Simulation summary

1. Nb2Co, (101)-oriented slab, about 10 Å thick: r2SCAN density of states within about 0.2 eV of the Fermi level 1.048 states/eV per atom